Relaxed structures from a DFT study of these cases:
- a C vacancy with added 2 H near the interface of SiO2 on the polar faces of 4H-SiC
- a C vacancy near the interface of SiO2 on the polar faces of 4H-SiC

They can include metastable forms and reference structures, such as a clean host or a free molecule. Learned potentials proposed many of the starting structures, and made any amorphous part.

A periodic cell (C90H10O63Si120, charge -2), relaxed in r2SCAN:
283
Lattice="11.0972 0 0 -0.4268 11.089 0 -0.8096 0.6209 25.9901" pbc="T T T"
C 4.066 4.635 0.489
C 4.937 1.634 0.628
C 3.175 7.624 0.608
C 10.856 0.109 0.743
C 7.967 1.039 0.716
C 1.891 2.38 0.738
C 0.977 5.299 0.71
C 6.164 6.861 0.678
C 8.281 9.025 0.682
C 2.323 10.559 0.737
C 10.02 3.05 0.764
C 7.039 3.888 0.754
C 9.188 6.065 0.794
C 0.187 8.287 0.78
C 5.309 9.815 0.761
Si 3.63 2.896 1.225
Si 2.759 5.852 1.161
Si 6.603 2.174 1.334
Si 5.746 5.128 1.282
Si 7.859 7.32 1.34
Si 4.884 8.084 1.319
Si 1.898 8.816 1.328
Si 7.038 10.319 1.26
Si 4.039 11.041 1.349
Si 1.465 0.66 1.366
Si 0.612 3.577 1.371
Si 8.743 4.317 1.375
Si -0.221 6.583 1.421
Si 9.989 9.497 1.366
Si 9.639 1.363 1.48
C 3.626 2.897 3.14
C 2.756 5.842 3.102
C 1.475 0.667 3.238
C 6.602 2.149 3.211
C 0.624 3.606 3.239
C 8.743 4.356 3.239
C 5.736 5.11 3.172
C 7.882 7.318 3.215
C 4.886 8.069 3.193
C 1.908 8.803 3.207
C 10.006 9.52 3.24
C 7.041 10.31 3.171
C 4.041 11.033 3.218
C 9.611 1.385 3.307
C -0.217 6.57 3.268
Si 3.191 1.176 3.848
Si 5.317 3.385 3.831
Si 2.345 4.125 3.811
Si 7.445 5.593 3.846
Si 4.455 6.338 3.812
Si 1.502 7.07 3.84
Si 6.597 8.57 3.829
Si 3.612 9.3 3.85
Si 6.177 0.428 3.851
Si 0.218 1.893 3.912
Si 8.309 2.632 3.877
Si 10.452 4.842 3.882
Si 9.588 7.803 3.881
Si 0.626 10.026 3.872
Si 8.732 10.75 3.891
C 6.177 0.416 5.729
C 3.192 1.171 5.736
C 8.312 2.633 5.74
C 5.322 3.381 5.716
C 2.348 4.126 5.705
C 7.45 5.596 5.728
C 4.46 6.339 5.706
C 1.498 7.071 5.726
C 6.596 8.565 5.721
C 3.612 9.293 5.725
C 0.21 1.896 5.779
C 10.451 4.849 5.751
C 9.591 7.808 5.756
C 0.629 10.03 5.758
C 8.73 10.755 5.764
Si 1.496 0.671 6.406
Si 9.586 1.399 6.386
Si 6.595 2.139 6.369
Si 3.624 2.892 6.384
Si 0.652 3.628 6.379
Si 8.736 4.358 6.367
Si 5.736 5.106 6.356
Si 2.768 5.839 6.374
Si -0.209 6.577 6.368
Si 7.87 7.327 6.362
Si 4.887 8.063 6.364
Si 1.917 8.796 6.381
Si 10.018 9.535 6.398
Si 7.017 10.283 6.397
Si 4.043 11.02 6.381
C 9.586 1.395 8.248
C 6.607 2.139 8.212
C 3.622 2.897 8.247
C 0.657 3.628 8.248
C 8.742 4.362 8.233
C 5.735 5.111 8.227
C -0.207 6.583 8.236
C 7.869 7.337 8.231
C 4.891 8.055 8.249
C 4.036 10.995 8.234
C 1.496 0.675 8.286
C 2.766 5.841 8.261
C 1.911 8.792 8.261
C 10.018 9.542 8.274
C 7.014 10.288 8.279
Si 6.999 3.851 8.837
Si 9.168 6.113 8.828
Si 7.864 0.943 8.927
Si 1.949 2.412 8.938
Si 10.051 3.111 8.851
Si 4.042 4.6 8.918
Si 1.063 5.345 8.907
Si 6.168 6.826 8.888
Si 3.193 7.562 8.912
Si 0.204 8.303 8.899
Si 8.297 9.059 8.903
Si 5.298 9.784 8.917
Si 2.352 10.518 8.912
Si -0.65 11.279 8.911
Si 4.903 1.637 8.986
C 10.069 3.106 10.709
C 7.001 3.872 10.678
C 9.167 6.123 10.675
C 7.847 0.969 10.821
C 1.973 2.436 10.83
C 4.049 4.649 10.811
C 1.057 5.349 10.814
C 6.178 6.828 10.784
C 3.189 7.564 10.817
C 0.187 8.292 10.786
C 8.297 9.065 10.794
C 5.306 9.739 10.811
C 2.312 10.485 10.791
C -0.658 11.294 10.799
Si 8.734 4.35 11.111
Si 1.509 0.699 11.4
Si 9.563 1.443 11.442
Si 0.646 3.616 11.449
Si 5.781 5.088 11.389
Si -0.255 6.561 11.394
Si 7.887 7.312 11.383
Si 1.892 8.79 11.416
Si 10.018 9.56 11.39
Si 7.001 10.315 11.423
Si 6.43 2.231 11.501
Si 2.772 5.837 11.452
Si 4.904 8.045 11.456
Si 4.01 10.936 11.54
H 5.601 0.903 11.606
H 3.926 1.333 11.586
Si 3.795 2.901 11.566
C 8.745 4.339 12.839
C 1.497 0.685 13.27
C 5.824 5.082 13.29
C -0.28 6.539 13.298
C 7.908 7.281 13.284
C 1.878 8.79 13.3
C 10.021 9.568 13.265
C 7.019 10.288 13.323
C 9.595 1.46 13.426
C 0.576 3.632 13.411
C 2.784 5.859 13.366
C 4.919 8.045 13.411
C 6.657 2.191 13.49
C 4.011 10.926 13.491
C 3.583 2.954 13.575
Si 7.648 5.444 13.807
Si 9.603 7.823 13.842
Si 8.363 2.882 13.912
Si 10.208 4.798 13.852
Si 4.554 6.294 13.926
Si 1.425 7.071 13.898
Si 0.627 10.052 13.88
Si 8.728 10.791 13.918
Si 6.168 0.431 13.978
Si 3.183 1.153 13.982
Si 0.234 1.879 13.978
Si 5.362 3.412 14.006
Si 6.66 8.535 13.95
Si 2.253 4.194 14.068
Si 3.555 9.201 14.059
C 8.762 4.442 15.164
H 1.265 7.142 15.348
O 9.54 7.957 15.483
O 0.667 10.211 15.539
O 6.07 0.379 15.613
O 2.954 1.024 15.627
O 4.751 6.178 15.576
O 6.983 8.569 15.597
O 8.732 10.53 15.563
O 0.418 1.66 15.657
O 5.551 3.662 15.652
O 1.937 4.523 15.688
O 3.308 8.895 15.68
Si 8.481 9.017 16.116
Si 1.523 0.549 16.215
H 8.757 4.506 16.249
Si 5.166 4.941 16.543
H 10.386 1.745 17.057
Si 2.372 5.135 17.116
Si 3.065 8.233 17.136
Si 6.212 0.741 17.15
O 2.408 6.75 17.176
O 7.431 1.785 17.332
O 3.858 4.575 17.434
O 6.237 5.337 17.696
O 8.733 8.966 17.696
O 4.876 1.46 17.752
O 4.53 8.171 17.82
O 1.202 11.513 17.829
O 10.016 1.568 17.937
O 6.063 10.419 17.924
O 2.095 9.116 18.098
Si 8.599 2.165 18.372
O 1.482 4.568 18.354
O 8.697 3.786 18.53
O 8.935 6.493 18.713
Si 5.56 9.067 18.66
Si 8.377 8.003 18.934
Si 1.473 10.346 18.938
Si 4.556 2.22 19.145
O 6.768 8.076 19.08
O 2.991 2.592 19.307
Si 5.861 5.056 19.278
O 5.48 3.494 19.428
Si 8.682 5.088 19.49
Si 1.877 3.693 19.664
O 0.061 10.035 19.656
O 8.173 1.458 19.771
H 4.812 5.931 19.793
O 4.825 9.54 20.012
O 0.523 2.988 20.221
O 7.214 5.241 20.159
O 2.492 10.7 20.178
O 4.98 1.165 20.292
O 9.042 8.606 20.269
O 9.793 4.876 20.643
Si 4.046 10.775 20.675
Si 10.087 9.705 20.813
O 2.43 4.643 20.892
Si 8.666 1.176 21.273
Si -0.527 3.612 21.298
O 9.253 10.998 21.321
O 9.508 2.489 21.735
O 1.051 6.706 21.743
O -0.235 9.033 22.071
O 7.344 0.938 22.2
Si 1.646 5.255 22.177
O 4.503 10.686 22.231
O 0.397 4.235 22.502
Si 0.193 7.644 22.748
Si 5.62 11.533 23.063
O 9.964 6.8 23.188
O 2.527 5.525 23.507
O 5.231 1.588 23.828
O 1.144 7.921 24.034
O 8.84 4.459 24.08
O 4.093 3.704 24.201
O 3.938 8.181 24.25
O 2.629 1.578 24.344
O 9.78 2.035 24.304
O 5.081 5.991 24.29
O 6.677 8.251 24.257
O 2.389 10.114 24.314
O 8.71 10.381 24.313
O 6.163 10.655 24.291
O 0.005 11.236 24.313
Si 9.593 5.878 24.458
Si 3.678 5.181 24.602
Si 4.075 2.211 24.743
Si 5.325 7.513 24.807
Si 2.446 8.56 24.756
Si 7.319 9.673 24.824
Si 1.504 11.317 24.891
Si 9.639 11.626 24.876
Si 8.808 3.122 25.033
O 7.458 2.138 25.304
O -0.089 5.671 25.266
O 8.546 6.763 25.332
H 1 3.013 25.633
H 6.262 4.497 25.65
H -0.646 8.862 25.675
H 4.468 10.447 25.659

A periodic cell (C90H10O63Si120, charge -1, net moment 1 μB), relaxed in r2SCAN:
283
Lattice="11.0972 0 0 -0.4268 11.089 0 -0.8096 0.6209 25.9901" pbc="T T T"
C 4.068 4.641 0.489
C 4.938 1.64 0.63
C 3.178 7.631 0.61
C 10.859 0.115 0.745
C 7.969 1.045 0.717
C 1.893 2.386 0.739
C 0.979 5.306 0.71
C 6.166 6.868 0.681
C 8.284 9.032 0.684
C 2.325 10.565 0.739
C 10.021 3.056 0.765
C 7.04 3.895 0.756
C 9.191 6.072 0.795
C 0.19 8.294 0.783
C 5.311 9.821 0.765
Si 3.632 2.903 1.221
Si 2.761 5.859 1.157
Si 6.604 2.18 1.331
Si 5.747 5.135 1.279
Si 7.861 7.326 1.338
Si 4.885 8.091 1.319
Si 1.902 8.823 1.328
Si 7.041 10.326 1.257
Si 4.041 11.047 1.347
Si 1.467 0.666 1.364
Si 0.613 3.583 1.367
Si 8.745 4.323 1.372
Si -0.218 6.59 1.419
Si 9.991 9.504 1.364
Si 9.641 1.369 1.478
C 3.627 2.904 3.143
C 2.758 5.85 3.105
C 1.478 0.673 3.241
C 6.604 2.156 3.213
C 0.626 3.614 3.24
C 8.745 4.364 3.239
C 5.737 5.117 3.174
C 7.884 7.325 3.217
C 4.887 8.077 3.198
C 1.913 8.811 3.213
C 10.008 9.526 3.242
C 7.043 10.316 3.173
C 4.043 11.041 3.222
C 9.613 1.391 3.308
C -0.213 6.578 3.269
Si 6.179 0.434 3.848
Si 3.194 1.183 3.845
Si 5.318 3.392 3.826
Si 2.347 4.133 3.805
Si 7.446 5.599 3.841
Si 4.456 6.346 3.81
Si 1.505 7.078 3.838
Si 6.599 8.576 3.826
Si 0.22 1.9 3.907
Si 8.312 2.639 3.87
Si 10.454 4.849 3.876
Si 9.59 7.81 3.877
Si 3.615 9.311 3.853
Si 0.628 10.032 3.869
Si 8.734 10.756 3.886
C 6.18 0.423 5.733
C 3.195 1.179 5.742
C 8.316 2.64 5.739
C 5.323 3.388 5.718
C 2.349 4.135 5.707
C 7.451 5.602 5.729
C 4.461 6.348 5.71
C 1.501 7.081 5.731
C 6.598 8.571 5.722
C 3.616 9.308 5.74
C 0.214 1.902 5.777
C 10.453 4.857 5.75
C 9.592 7.814 5.756
C 0.631 10.036 5.761
C 8.732 10.761 5.764
Si 5.737 5.114 6.35
Si 1.497 0.676 6.4
Si 9.591 1.403 6.375
Si 6.602 2.147 6.356
Si 3.623 2.901 6.373
Si 0.651 3.635 6.369
Si 8.739 4.366 6.359
Si 2.769 5.848 6.37
Si -0.207 6.585 6.363
Si 7.872 7.333 6.356
Si 4.89 8.072 6.363
Si 1.919 8.805 6.382
Si 10.019 9.539 6.392
Si 7.02 10.286 6.39
Si 4.048 11.036 6.389
C 9.593 1.398 8.242
C 6.619 2.147 8.207
C 3.616 2.908 8.247
C 0.653 3.636 8.243
C 8.745 4.369 8.231
C 5.734 5.117 8.229
C -0.205 6.59 8.236
C 7.869 7.339 8.23
C 1.497 0.678 8.287
C 2.765 5.85 8.266
C 4.893 8.067 8.255
C 1.916 8.805 8.27
C 10.019 9.543 8.273
C 7.018 10.288 8.279
C 4.047 11.027 8.27
Si 10.048 3.114 8.841
Si 7.006 3.863 8.823
Si 9.17 6.12 8.822
Si 7.881 0.935 8.904
Si 1.931 2.416 8.92
Si 4.037 4.61 8.909
Si 1.06 5.351 8.903
Si 6.168 6.832 8.884
Si 3.194 7.57 8.911
Si 0.207 8.309 8.897
Si 8.3 9.056 8.899
Si 5.304 9.793 8.923
Si 2.357 10.531 8.919
Si -0.649 11.276 8.904
Si 4.921 1.696 8.962
C 10.052 3.102 10.703
C 6.993 3.854 10.671
C 9.165 6.12 10.671
C 7.89 0.933 10.806
C 1.906 2.429 10.82
C 4.039 4.618 10.814
C 1.05 5.346 10.813
C 6.172 6.815 10.783
C 3.191 7.56 10.82
C 0.191 8.293 10.788
C 8.297 9.049 10.793
C 5.308 9.743 10.823
C 2.325 10.499 10.805
C -0.656 11.279 10.795
Si 8.729 4.352 11.102
Si 1.49 0.685 11.405
Si 9.586 1.43 11.44
Si 6.563 2.163 11.441
Si 0.606 3.624 11.449
Si 5.774 5.076 11.387
Si -0.259 6.561 11.395
Si 7.883 7.3 11.385
Si 1.893 8.786 11.423
Si 10.016 9.549 11.393
Si 7.013 10.29 11.429
H 5.558 0.949 11.511
H 3.988 1.386 11.528
Si 3.618 2.904 11.536
Si 2.762 5.835 11.455
Si 4.903 8.036 11.463
Si 4.007 10.901 11.588
C 8.736 4.336 12.829
C 1.484 0.677 13.27
C 5.815 5.073 13.277
C -0.288 6.532 13.3
C 7.9 7.271 13.285
C 1.873 8.784 13.305
C 10.016 9.56 13.266
C 7.017 10.279 13.324
C 9.586 1.452 13.423
C 6.63 2.177 13.421
C 0.562 3.626 13.41
C 2.777 5.853 13.366
C 4.915 8.038 13.416
C 3.57 2.938 13.527
C 4.005 10.919 13.501
Si 7.636 5.436 13.803
Si 9.595 7.816 13.848
Si 8.351 2.876 13.891
Si 10.194 4.792 13.853
Si 4.549 6.285 13.928
Si 1.416 7.064 13.903
Si 0.619 10.044 13.887
Si 8.725 10.781 13.923
Si 6.166 0.422 13.976
Si 3.167 1.143 13.985
Si 0.224 1.873 13.987
Si 5.349 3.405 13.977
Si 6.657 8.525 13.96
Si 2.239 4.192 14.063
Si 3.548 9.184 14.074
C 8.733 4.419 15.155
H 1.261 7.13 15.352
O 9.535 7.951 15.484
O 0.668 10.21 15.54
O 6.081 0.416 15.603
O 2.946 1.035 15.623
O 5.53 3.627 15.618
O 4.762 6.152 15.568
O 6.982 8.566 15.6
O 8.731 10.524 15.563
O 0.414 1.655 15.658
O 1.948 4.497 15.681
O 3.304 8.885 15.686
Si 8.48 9.013 16.127
Si 1.519 0.546 16.226
H 8.719 4.469 16.241
Si 5.17 4.906 16.532
H 10.386 1.746 17.075
Si 2.378 5.114 17.116
Si 3.063 8.218 17.148
Si 6.216 0.745 17.155
O 2.417 6.729 17.16
O 7.438 1.785 17.334
O 3.862 4.546 17.42
O 6.25 5.292 17.673
O 8.741 8.966 17.701
O 4.878 1.459 17.751
O 4.529 8.161 17.819
O 1.211 11.502 17.832
O 10.015 1.547 17.949
O 6.06 10.408 17.898
O 2.084 9.098 18.097
O 1.484 4.551 18.347
Si 8.604 2.161 18.383
O 8.715 3.783 18.523
O 8.945 6.491 18.708
Si 5.564 9.061 18.655
Si 8.383 7.999 18.939
Si 1.473 10.332 18.946
O 6.773 8.068 19.063
Si 4.554 2.211 19.151
O 2.989 2.583 19.307
Si 5.87 5.042 19.265
O 5.479 3.485 19.431
Si 8.694 5.084 19.487
Si 1.876 3.684 19.669
O 0.057 10.03 19.655
O 8.166 1.46 19.779
H 4.821 5.93 19.753
O 4.837 9.538 20.006
O 7.221 5.235 20.143
O 0.521 2.983 20.223
O 2.498 10.681 20.178
O 4.98 1.154 20.292
O 9.04 8.604 20.275
O 9.799 4.875 20.643
Si 4.051 10.764 20.679
Si 10.085 9.704 20.818
O 2.429 4.643 20.887
Si 8.665 1.177 21.28
Si -0.525 3.61 21.303
O 9.253 11 21.32
O 9.506 2.491 21.739
O 1.055 6.708 21.743
O -0.232 9.036 22.072
O 7.344 0.936 22.206
Si 1.649 5.256 22.175
O 4.51 10.675 22.233
O 0.401 4.235 22.503
Si 0.198 7.647 22.749
Si 5.62 11.529 23.066
O 9.969 6.803 23.188
O 2.532 5.526 23.505
O 5.226 1.584 23.827
O 1.148 7.925 24.036
O 8.84 4.466 24.082
O 4.104 3.708 24.205
O 2.626 1.588 24.348
O 9.78 2.04 24.306
O 5.085 5.997 24.294
O 3.942 8.188 24.252
O 6.683 8.254 24.26
O 2.392 10.121 24.317
O 8.712 10.386 24.315
O 6.163 10.658 24.3
O 0.006 11.241 24.315
Si 9.596 5.883 24.458
Si 3.683 5.185 24.599
Si 4.076 2.215 24.741
Si 5.327 7.52 24.807
Si 2.448 8.567 24.755
Si 7.322 9.677 24.825
Si 1.505 11.324 24.89
Si 9.641 11.632 24.874
Si 8.808 3.128 25.032
O 7.457 2.144 25.306
O -0.087 5.673 25.268
O 8.553 6.772 25.335
H 1.002 3.018 25.635
H 6.263 4.504 25.652
H -0.64 8.869 25.678
H 4.469 10.452 25.663

A periodic cell (C90H10O63Si120, charge +2), relaxed in r2SCAN:
283
Lattice="11.0972 0 0 -0.4268 11.089 0 -0.8096 0.6209 25.9901" pbc="T T T"
C 4.065 4.613 0.49
C 4.928 1.616 0.63
C 3.175 7.599 0.606
C 10.852 0.086 0.741
C 7.963 1.016 0.711
C 1.888 2.36 0.738
C 0.974 5.278 0.705
C 6.164 6.838 0.677
C 8.279 9 0.681
C 2.318 10.534 0.734
C 10.016 3.028 0.766
C 7.036 3.864 0.756
C 9.185 6.04 0.795
C 0.183 8.262 0.777
C 5.305 9.792 0.76
Si 2.757 5.829 1.139
Si 3.627 2.878 1.207
Si 7.037 10.296 1.234
Si 1.46 0.637 1.346
Si 6.596 2.15 1.315
Si 5.743 5.106 1.264
Si 7.857 7.295 1.324
Si 4.882 8.058 1.298
Si 1.896 8.791 1.306
Si 9.984 9.473 1.345
Si 4.033 11.019 1.327
Si 0.607 3.557 1.354
Si 8.741 4.292 1.364
Si -0.224 6.56 1.408
Si 9.636 1.34 1.465
C 3.621 2.874 3.146
C 2.752 5.815 3.105
C 1.469 0.645 3.237
C 6.596 2.126 3.215
C 0.621 3.587 3.244
C 8.737 4.331 3.247
C 5.734 5.084 3.175
C 7.879 7.292 3.216
C 4.884 8.04 3.189
C 1.902 8.775 3.203
C 10.002 9.495 3.235
C 7.038 10.286 3.167
C 4.035 11.007 3.216
C 9.603 1.365 3.307
C -0.222 6.545 3.269
Si 6.174 0.402 3.819
Si 3.185 1.153 3.816
Si 5.313 3.362 3.81
Si 2.341 4.1 3.792
Si 7.441 5.569 3.83
Si 4.451 6.309 3.788
Si 1.497 7.041 3.816
Si 6.597 8.545 3.8
Si 3.606 9.269 3.811
Si 0.619 10.001 3.842
Si 0.209 1.875 3.887
Si 8.301 2.608 3.86
Si 10.446 4.819 3.868
Si 9.585 7.78 3.861
Si 8.732 10.728 3.862
C 6.169 0.388 5.73
C 3.186 1.143 5.738
C 5.316 3.355 5.727
C 2.345 4.097 5.723
C 7.445 5.573 5.737
C 4.457 6.305 5.704
C 1.492 7.036 5.723
C 6.595 8.541 5.712
C 3.604 9.252 5.71
C 0.624 10.007 5.749
C 0.196 1.882 5.773
C 8.297 2.609 5.757
C 10.443 4.825 5.762
C 9.589 7.786 5.756
C 8.735 10.738 5.753
Si 6.588 2.113 6.334
Si 3.617 2.867 6.347
Si 5.735 5.085 6.341
Si 7.87 7.307 6.341
Si 4.89 8.024 6.314
Si 1.901 8.757 6.333
Si 7.032 10.256 6.345
Si 4.03 10.966 6.296
Si 1.471 0.654 6.355
Si 9.58 1.377 6.364
Si 0.641 3.607 6.364
Si 8.728 4.34 6.358
Si 2.766 5.816 6.357
Si -0.217 6.554 6.35
Si 10.015 9.512 6.371
C 6.583 2.103 8.25
C 5.733 5.085 8.248
C -0.213 6.563 8.24
C 7.868 7.322 8.231
C 4.892 8.007 8.22
C 1.893 8.746 8.233
C 7.044 10.272 8.247
C 4.014 10.912 8.215
C 1.462 0.674 8.255
C 9.573 1.385 8.257
C 3.623 2.857 8.286
C 0.654 3.613 8.262
C 8.729 4.339 8.255
C 2.767 5.816 8.273
C 10.02 9.528 8.271
Si 4.877 1.566 8.773
Si 10.046 3.1 8.849
Si 6.993 3.841 8.838
Si 9.165 6.105 8.821
Si 5.381 9.686 8.803
Si 2.235 10.468 8.798
Si 7.873 0.913 8.902
Si 1.924 2.394 8.918
Si 4.044 4.593 8.919
Si 1.057 5.338 8.905
Si 6.178 6.807 8.879
Si 3.192 7.545 8.891
Si 0.19 8.281 8.889
Si 8.314 9.037 8.891
Si -0.672 11.264 8.898
Si 4.06 11.095 10.519
C 10.073 3.113 10.722
C 6.983 3.88 10.707
C 9.17 6.148 10.679
C 5.347 9.793 10.725
C 2.307 10.553 10.704
C 7.834 0.967 10.836
C 1.984 2.427 10.848
C 4.051 4.655 10.843
C 1.062 5.366 10.826
C 6.17 6.868 10.788
C 3.2 7.597 10.807
C 0.212 8.325 10.789
C 8.303 9.082 10.796
C -0.655 11.305 10.803
Si 8.766 4.393 11.123
Si 1.499 0.708 11.424
Si 5.78 5.149 11.424
Si -0.247 6.594 11.409
Si 7.89 7.334 11.398
Si 1.921 8.83 11.418
Si 10.028 9.568 11.408
Si 7.02 10.31 11.446
Si 9.607 1.458 11.481
H 4.97 2.276 11.522
Si 0.623 3.658 11.484
Si 2.757 5.894 11.476
Si 4.89 8.098 11.465
Si 6.772 2.296 11.611
Si 3.55 3.082 11.674
H 3.941 10.902 12.564
C 8.747 4.367 12.85
C 1.504 0.716 13.281
C 5.825 5.123 13.3
C -0.275 6.576 13.31
C 7.909 7.308 13.292
C 1.9 8.854 13.295
C 10.031 9.594 13.276
C 7.019 10.313 13.33
C 9.592 1.483 13.447
C 0.572 3.662 13.429
C 2.784 5.906 13.382
C 4.918 8.106 13.411
C 6.643 2.22 13.476
C 3.574 2.996 13.572
C 4.025 11.033 13.653
Si 7.652 5.483 13.826
Si 10.211 4.842 13.874
Si 1.426 7.13 13.915
Si 9.603 7.855 13.871
Si 0.631 10.087 13.911
Si 0.233 1.905 14.017
Si 8.4 2.928 13.955
Si 5.365 3.48 14.05
Si 4.556 6.348 13.956
Si 6.667 8.558 13.98
Si 8.74 10.8 13.951
Si 6.208 0.451 14.057
Si 3.145 1.211 14.072
Si 2.22 4.27 14.117
Si 3.554 9.233 14.123
C 8.75 4.468 15.182
H 1.27 7.218 15.361
O 9.534 7.979 15.498
O 4.786 6.213 15.579
O 6.983 8.593 15.606
O 0.684 10.258 15.551
O 8.731 10.54 15.575
O 6.138 0.454 15.657
O 2.912 1.126 15.687
O 0.399 1.688 15.668
O 5.549 3.697 15.661
O 1.921 4.559 15.706
O 3.3 8.922 15.706
Si 8.478 9.033 16.167
Si 1.493 0.587 16.289
H 8.736 4.513 16.269
Si 5.173 4.984 16.587
Si 6.252 0.77 17.229
H 10.41 1.865 17.161
Si 2.358 5.169 17.163
O 2.401 6.783 17.157
Si 3.062 8.265 17.192
O 7.466 1.82 17.36
O 3.846 4.602 17.417
O 6.246 5.361 17.718
O 8.733 8.979 17.729
O 4.897 1.473 17.782
O 4.538 8.194 17.823
O 1.603 0.446 17.877
O 6.094 10.418 17.925
O 10.026 1.576 17.997
O 2.085 9.157 18.113
Si 8.614 2.197 18.437
O 1.47 4.586 18.372
O 8.72 3.82 18.538
O 8.946 6.515 18.732
Si 5.567 9.082 18.692
Si 8.376 8.015 18.982
Si 1.455 10.362 18.999
O 6.764 8.079 19.092
Si 4.555 2.239 19.18
O 2.989 2.617 19.286
Si 5.88 5.076 19.321
O 5.484 3.516 19.424
Si 8.709 5.112 19.523
Si 1.874 3.703 19.693
O 0.039 10.034 19.68
O 8.156 1.48 19.81
H 4.823 5.955 19.81
O 4.808 9.573 20.01
O 0.524 2.994 20.237
O 7.236 5.255 20.184
O 2.479 10.719 20.218
O 4.965 1.188 20.327
O 9.02 8.629 20.312
O 9.82 4.895 20.664
Si 4.037 10.794 20.711
O 2.438 4.658 20.9
Si 10.075 9.721 20.858
Si 8.665 1.195 21.314
Si -0.517 3.623 21.327
O 9.258 11.024 21.352
O 1.05 6.716 21.747
O 9.503 2.515 21.757
O -0.24 9.043 22.101
O 7.347 0.945 22.236
Si 1.651 5.271 22.186
O 4.508 10.682 22.254
O 0.413 4.242 22.524
Si 0.185 7.642 22.756
Si 5.625 11.526 23.087
O 9.958 6.792 23.191
O 2.534 5.55 23.513
O 5.238 1.576 23.858
O 8.833 4.443 24.083
O 1.127 7.906 24.054
O 4.065 3.685 24.196
O 2.618 1.558 24.347
O 9.781 2.014 24.305
O 5.096 5.958 24.302
O 3.94 8.149 24.25
O 6.684 8.224 24.254
O 2.402 10.092 24.317
O 8.711 10.353 24.314
O 6.16 10.636 24.314
O 0.002 11.204 24.313
Si 9.59 5.861 24.45
Si 3.68 5.168 24.59
Si 4.061 2.195 24.734
Si 2.446 8.535 24.742
Si 5.331 7.487 24.793
Si 7.321 9.646 24.813
Si 1.502 11.29 24.875
Si 9.637 11.602 24.861
Si 8.806 3.102 25.021
O 7.459 2.114 25.308
O -0.095 5.639 25.269
O 8.549 6.743 25.34
H 0.998 2.995 25.632
H 6.262 4.475 25.651
H -0.65 8.832 25.672
H 4.462 10.422 25.657
